DFT results

## S at the coincidence interface of Ru(0001) with β-Si3N4(0001), on the most open Ru position, 1 solute per 1.58 nm², 25:3 surface-cell ratio, 30° in-plane rotation, Si3N4 under 2.6% and 2.6% strain
r2SCAN results
remark: not checked against measurements; an idealized interface, with no sites tried inside the Si3N4
segregation energy relative to a substitutional site in bulk Ru (negative = favorable segregation): -2.18 eV